Calculated properties

Formula, Case, Functional, Remark, Result
the reaction Rh(EtCp)(cod)* → Rh(cyclo[CCH2CH2CHCHCH2CH2CH])(EtCp)* + H* on Rh(211) precovered with 11.2 H per nm², "1.78 nm² cell, cod: 1,5-cyclooctadiene", optB88-vdW//rev-vdW-DF2, "the same calculation in rev-vdW-DF2 missed its lab check on clean surfaces' barriers; the barrier may be too high, as the path starts above the reactants' lowest state", "apparent activation barrier, referenced to the gas-phase reactant -1.34 eV; change in apparent activation energy relative to the clean surface, both measured from the gas phase 1.27 eV"
Ru(CO)4* → Ru(CO)3* + CO* on Ru(0001) with 7.9 CO/nm² preadsorbed, slab cell with a surface area of 1.02 nm², optB88-vdW//rev-vdW-DF2, "the same calculation in rev-vdW-DF2 missed its lab check on clean surfaces' barriers; only an estimate, as no saddle converged", "apparent activation barrier, referenced to the gas-phase reactant -2.95 eV"
dissociation of adsorbed CH3CH(CH3)OH into adsorbed CH3CH(CH3)O and H on Ir(111) with 1.9 preadsorbed Cp ligands per nm², slab cell with a surface area of 1.61 nm², r2SCAN+rVV10//rev-vdW-DF2, the same calculation in rev-vdW-DF2 missed its lab check on clean surfaces' barriers; the layer has a lower arrangement that the search missed; any barrier to entering the layer is left out, "apparent activation barrier, referenced to the gas-phase reactant -0.24 eV"
"loss of one O atom from adsorbed MoO2I2 to the Mo(110) surface, leaving MoOI2* and O*, at a CO precoverage of 10.7 per nm²", slab cell with a surface area of 1.12 nm², r2SCAN+rVV10//rev-vdW-DF2, the same calculation in rev-vdW-DF2 missed its lab check on clean surfaces' barriers; the saddle has no imaginary mode on a rigid slab, "apparent activation barrier, referenced to the gas-phase reactant -1.65 eV; change in apparent activation energy relative to the clean surface, both measured from the gas phase 4.90 eV"